Calculated properties

NaLaSe2(10-10) (R-3m), 12.5 Å film | DFT-r2SCAN | surface formation energy: 0.86 J/m^2
damiaoite (PtIn2), Hf substituting for In (HfIn), 1 in 16 | DFT-r2SCAN | density of states N(E) averaged over approximately EF ± 0.4 eV: 0.437 states/eV per atom
HfNb3WC5 (R3m) | DFT-PBEsol | density of states N(E) averaged over approximately EF ± 0.4 eV: 0.332 states/eV per atom
CaPdSeO6 (P312) | MACE-MPA-0 (machine-learned potential) | bulk modulus: 101 GPa